Calculated properties

1. rhombohedral Y2C(10-14)/orthorhombic CaTiO3(001) interface: r²SCAN+rVV10 with HSE06 band edges (remark: this method failed a lab check: a barrier's change between two metals on one substrate) φ_Bn 0.18 eV, φ_Bp 3.75 eV
2. crystalline W3Lu on a-HfO2, interfacial oxygen 7 nm⁻²: r²SCAN with HSE06 band edges (remark: a learned potential made the glass; doubtful) φ_Bp 4.21 eV
3. La(001)–Mo2C(101) interface: r²SCAN+rVV10 interfacial separation 2.01 Å
4. Se substituting for Ge at the PdGe(001)/Ge(111) interface, at a coverage of 1.2 × 10¹⁴ atoms cm⁻²: HSE06 (remark: a coarse k-mesh; an idealized interface; the same calculation in r2SCAN failed its lab check) change in n-type Schottky barrier height (doped − undoped) 0.06 eV
5. film of orthorhombic SrZrO3(001) on fcc Ni(110): r²SCAN+rVV10 (remark: an idealized interface; this method failed its lab check) inverse interfacial capacitance density at fixed ionic positions -1.4 m²/F, clamped-ion EOT penalty -0.5 Å
6. film of SnSe(010) (Cmcm) on tetragonal CsN3(112): r²SCAN+rVV10 W_sep 0.32 J m-2, minimum interfacial distance 2.89 Å, dipole-induced potential shift at the interface 0.73 eV
7. Er5Si3 on Si(111), with In segregated at the interface: r²SCAN with HSE06 band edges (remark: this method failed its lab check; 4f levels left out) φ_Bn 0.43 eV, φ_Bp 0.69 eV
8. film of orthorhombic BiInO3(100) on tetragonal BaSrTi2O6(100) [perovskite (110)]: r²SCAN+rVV10 W_sep 2.24 J m-2, minimum interfacial distance 1.94 Å, dipole-induced potential shift at the interface -0.01 eV